mBEEF run on monoclinic Ag3BaSb2 (C2/m) (remark: doubtful: it includes the strain energy of another functional's geometry) finished: enthalpy of formation = -0.49 eV atom⁻¹
r2SCAN+rVV10 run on CrTiSiN (R3m) (remark: doubtful: it includes the strain energy of another functional's geometry) finished: enthalpy of formation = -0.80 eV atom⁻¹